1. Ge2 Hf1 Ta2 Zr1 (space group I4mm): r2SCAN-L average DOS within approximately ±0.2 eV of the Fermi level 0.434 states/eV per atom
2. Cu1 Mg2 O4 Zn1 (space group Pmm2): rVV10 average DOS within approximately ±0.2 eV of the Fermi level 0.101 states/eV per atom
3. Al3 Pd1 Zr2 (space group R-3m): r2SCAN+D3(BJ)-ATM average DOS within approximately ±0.2 eV of the Fermi level 0.869 states/eV per atom
4. Al1 Co3 Sc2 (space group R-3m): TPSS average DOS within approximately ±0.2 eV of the Fermi level 1.113 states/eV per atom
5. Co4 Fe1 (space group I4/m): PBEsol+SOC average DOS within approximately ±0.2 eV of the Fermi level 1.035 states/eV per atom, highest spin magnetic moment among all atomic sites 2.485 Bohr magnetons, largest magnitude of the atomic orbital moment μL 0.072 Bohr magnetons
6. Ta2V2GeSi (space group P4mm): r2SCAN+SOC average DOS within approximately ±0.2 eV of the Fermi level 0.509 states/eV per atom
7. Mn1 Pb1 (space group P213): DFT-PBEsol average DOS within approximately ±0.2 eV of the Fermi level 0.918 states/eV per atom, spin polarization around the Fermi energy -47.31 %, highest spin magnetic moment among all atomic sites 3.288 Bohr magnetons
8. Ca1 Pt3 Sr1 Zn1 (space group R3m), +1.5% strain applied along the [1-100] axis: DFT-HSE06 average DOS within approximately ±0.2 eV of the Fermi level 0.244 states/eV per atom, energy relative to the unstrained structure 2.159 meV/atom, σ (uniaxial, tension positive) 2.300 GPa
9. CaAg2In (space group Fm-3m), at 1.5 GPa: DFT-r2SCAN average DOS within approximately ±0.2 eV of the Fermi level 0.411 states/eV per atom, average vF 8.409 10⁵ m/s
10. Al4 Ga1 In1 Pd4 (space group C2/m), -1% strain applied along the [001] axis: DFT-r2SCAN average DOS within approximately ±0.2 eV of the Fermi level 0.237 states/eV per atom, energy relative to the unstrained structure 0.782 meV/atom, σ (uniaxial, tension positive) -1.504 GPa
11. BaCd2Sb (space group P4mm): DFT-PBEsol average DOS within approximately ±0.2 eV of the Fermi level 0.494 states/eV per atom, average vF 4.489 10⁵ m/s, Voigt–Reuss–Hill shear modulus 6.45 GPa, modulus of elasticity (Hill average) 18.20 GPa, elastic constant C11 65.35 GPa, elastic constant C12 19.37 GPa
12. Al1 La1 Sn1 (space group P-6m2): vdW-DF3-opt1 average DOS within approximately ±0.2 eV of the Fermi level 0.226 states/eV per atom
13. Ca1 Pt2 Sn1 V1 (space group I-4m2): DFT-PBEsol average DOS within approximately ±0.2 eV of the Fermi level 0.669 states/eV per atom, Voigt–Reuss–Hill shear modulus 31.79 GPa, modulus of elasticity (Hill average) 88.02 GPa, elastic constant C11 149.1 GPa, elastic constant C12 97.31 GPa, elastic constant C13 116.8 GPa
14. Ir1 Ti1 Y1 Zn1 (space group F-43m), at the lattice parameters of YScIrZn: PBEsol+SOC average DOS within approximately ±0.2 eV of the Fermi level 0.804 states/eV per atom, average vF 2.498 10⁵ m/s
15. Ti3 Zr1 (space group P-6m2), at the lattice parameters of Sc3Zr: DFT (LDA) average DOS within approximately ±0.2 eV of the Fermi level 1.484 states/eV per atom, average vF 1.952 10⁵ m/s
16. Au1 Nb2 Ti3 (space group P4/mmm): LDA (VWN) average DOS within approximately ±0.2 eV of the Fermi level 1.334 states/eV per atom